First-principles data

## Cd2Al [Immm]
r2SCAN meta-GGA results
near-Fermi-level density of states (DOS, window half-width ≈ 0.2 eV): 0.317 states/eV per atom
mean carrier speed at the Fermi energy: 13.04 10⁵ m/s
Voigt–Reuss–Hill shear modulus: 10.61 GPa
VRH-averaged elastic modulus E: 29.78 GPa
isotropic Poisson ratio (VRH): 0.404
v_L (polycrystal): 3.086 km/s

## TaMnNi2 [No. 139], lattice fixed to that of TaMnPt2
BEEF-vdW results
near-Fermi-level density of states (DOS, window half-width ≈ 0.2 eV): 0.926 states/eV per atom
mean carrier speed at the Fermi energy: 3.081 10⁵ m/s
spin polarisation in the vicinity of the Fermi level: -56.07 %
maximum atom-resolved spin moment: 3.089 μ_B

## SrAsF [No. 63]
DFT (PBEsol) results
remark: doubtful: the k-mesh, or the interpolation on it, may be too coarse
near-Fermi-level density of states (DOS, window half-width ≈ 0.2 eV): 0.133 states/eV per atom

## TaAu5 [No. 65]
HSE06 hybrid DFT results
near-Fermi-level density of states (DOS, window half-width ≈ 0.2 eV): 0.497 states/eV per atom
Voigt–Reuss–Hill shear modulus: 33.38 GPa
VRH-averaged elastic modulus E: 93.82 GPa
isotropic Poisson ratio (VRH): 0.405
v_L (polycrystal): 3.376 km/s
shear sound speed (polycrystalline): 1.347 km/s

## VRh8 [No. 139], external pressure of 9 GPa
HISS results
remark: doubtful: the average over energy may be far from the value at the Fermi level itself, and can even change the other way
near-Fermi-level density of states (DOS, window half-width ≈ 0.2 eV): 0.609 states/eV per atom

## Ti3Co7 [No. 12]
r2SCAN meta-GGA results
near-Fermi-level density of states (DOS, window half-width ≈ 0.2 eV): 0.837 states/eV per atom

## HfCuIr2Co2Al2 [No. 115], under biaxial strain of +3% in the (001) plane, other dimensions fixed
vdW-DF3-opt2 results
near-Fermi-level density of states (DOS, window half-width ≈ 0.2 eV): 0.400 states/eV per atom

## WCo3Si5 [No. 119]
PBEsol+SOC results
near-Fermi-level density of states (DOS, window half-width ≈ 0.2 eV): 0.281 states/eV per atom